Task: estimate the r²SCAN+rVV10 result for the band of the rock of CH3 bonded to Si (mixed with the antisymmetric Si-C stretch of CH3 bonded to Si; the 3rd highest in wavenumber of 3 such; 2 modes per cell) at the reacting site before the step O-SiMe3* + AlMe3 → O-AlMe2* + SiMe4 (earlier: SiMe3(NMe2) binds at O-H and loses NMe2 as HNMe2) on α-cristobalite SiO2(101) with 4.9 single silanols per nm² (1.6 nm² cell) (remark: less sure, as it couples to atoms that were held).
Answer: weight of the assigned motion in the band 64 %